DFT results

[RPBE//r²SCAN+rVV10] bare (100) face of TiN, reaction HfCp2Me2 → Hf(C5H5)Me2* + C5H5* (HfCp2Me2 = bis(cyclopentadienyl)dimethylhafnium), simulation cell cross-section 1.16 nm² (remark: not checked against measurements): reaction energy with the products still adsorbed, referenced to the separated reactants = 1.51 eV
[B2GP-PLYP-D3(BJ)//ωB97X-D3(BJ)] gaseous SeMe(NHMe), name: methyl(methylamido)selenium (remark: not checked against measurements; the ion is at best metastable): adiabatic electron affinity (optimised anion fragmented but still loosely held together) = -0.08 eV, VDE of the anionic complex of weakly interacting fragments = 2.12 eV
[harmonic transition-state theory on r²SCAN+rVV10//rev-vdW-DF2] breakup of surface-bound Ti(CH₃)₂ into surface-bound Ti(CH₂)(CH₃) and H fragments on (021)-oriented, Si-terminated C49 TiSi₂ (crystal axes chosen so that a < c < b) (remark: the same calculation in rev-vdW-DF2 missed its lab check on barriers; a bond is so stretched that an adsorbate may be little more than its pieces; the barrier may be far too high, as the path may not begin at the reactant's lowest pose): log10(k1/s⁻¹), forward step, T = 200 °C = 6.4, log10(k1/s⁻¹), forward step, T = 300 °C = 7.6, log10(k1/s⁻¹), forward step, T = 400 °C = 8.4
[r²SCAN+rVV10] Si₂Cl₆ on the fluorinated (001) surface of monoclinic HfO₂ carrying 7.6 bridging F atoms per nm², not dissociated, surface concentration 0.95E14 cm-2 (remark: partly dissociated, with a bond stretched by over 18%; one of several forms of this termination; the surface is metastable, as it has a lower form): shortest Cl-Hf bond length between adsorbate and surface = 2.52 Å, shortest Si-O bond length between adsorbate and surface = 1.66 Å, largest change in Si–Cl bond distance upon adsorption = 0.502 Å, largest change in silicon-silicon bond length on adsorption = 0.042 Å
[ωB97X-D3(BJ)] gaseous CoF(NH2)⁻, triplet, anion of: amidofluorocobalt: energy of zero-point vibrations = 0.682 eV, lowest normal-mode frequency (harmonic) = 147 cm^-1, highest normal-mode frequency (harmonic) = 3566 cm^-1
[r2SCAN meta-GGA] zinc-blende InP in F-43m, B on In's site, charge 0, Td symmetry, atom: the defect's B, with 4 P as neighbours: on-site force constant along the stiffest axis (all other atoms fixed) = 8.45 eV/Å², second-largest eigenvalue of the single-atom Hessian (all other atoms frozen) = 8.44 eV/Å², on-site force constant along the softest direction (all other atoms fixed) = 8.42 eV/Å²
[PBE0-D3(BJ) on r²SCAN+rVV10 geometries] amorphous SiBCN with 8% H (modelled as Si28B24N54C8H10), reaction B-C + NH3 → B-NH2 + H-C of one molecule with one B-C bond, at one 1.57 Å bond picked as typical, with the attacked B bonded to 2 N and 1 C, and the leaving C to 2 B and 2 Si at angles of 108°, 113° and 114° to the bond (remark: barely checked against measurements; the glass is a bond-switching model; this glass's gap and easiest reactions may be those of defects; probably about 0.2 eV too low, to judge by coupled cluster on molecules): energy of the transition state with respect to the separated reactants (free molecule and glass) = 1.60 eV, Ea (from the molecule's lowest state next to the bond) = 2.15 eV
[HSE06 on r²SCAN geometries] amorphous InGaZnO4 (cooled at 270 K/ps), O atom (bonded to 2 In and 2 Zn; 3.00 Å from the defect) at an O vacancy holding one H (charge -1; as H on metal; the missing O was bonded to 1 In, 1 Ga and 1 Zn; nearest metals Zn at 1.5 Å, Ga at 2.0 Å, In at 2.8 Å, In at 3.2 Å and Ga at 3.3 Å) (remark: such values missed their lab check; a learned potential made the glass; it may ionize in a larger cell; metals trap two of the electrons, and in HSE06 such forms are almost never as stable as charge +1): nuclear quadrupole coupling constant C_Q of ¹⁷O = -2.36 MHz